Simulation summary

Ir65O35 (amorphous), generated by melt quenching; PBEsol (remark: its elements have begun to separate, so it may depend on the cell's size; a learned potential made the glass); O–O distance of closest approach 2.26 angstrom; minimum O–Ir pair distance r_min 1.81 angstrom; Ir–Ir distance of closest approach 2.41 angstrom
IrSi [Pnma], randomly located oxygen interstitial defects (O_i), c = 12.0/100 per lattice site; PBEsol (remark: a cell changed shape, which a film might not allow); closest O···O contact 2.95 angstrom; smallest separation between any oxygen atom and its nearest iridium neighbour 2.06 angstrom; smallest separation between any oxygen atom and its nearest silicon neighbour 1.65 angstrom; closest Ir···Ir contact 2.62 angstrom; smallest separation between any iridium atom and its nearest silicon neighbour 2.23 angstrom; closest Si···Si contact 2.44 angstrom
Mo3Al [Pm-3n], randomly located oxygen interstitial defects (O_i), c = 6.2/100 per lattice site; PBEsol; closest O···O contact 2.34 angstrom; smallest separation between any oxygen atom and its nearest aluminum neighbour 1.73 angstrom; smallest separation between any oxygen atom and its nearest molybdenum neighbour 1.96 angstrom; closest Al···Al contact 3.81 angstrom; smallest separation between any aluminum atom and its nearest molybdenum neighbour 2.51 angstrom; closest Mo···Mo contact 2.34 angstrom
NiSi [Pnma], randomly located oxygen interstitial defects (O_i), c = 6.2/100 per lattice site; PBEsol (remark: a cell changed shape, which a film might not allow; not fully relaxed); closest O···O contact 2.59 angstrom; smallest separation between any oxygen atom and its nearest nickel neighbour 1.93 angstrom; smallest separation between any oxygen atom and its nearest silicon neighbour 1.65 angstrom; closest Ni···Ni contact 2.36 angstrom; smallest separation between any nickel atom and its nearest silicon neighbour 2.14 angstrom; closest Si···Si contact 2.41 angstrom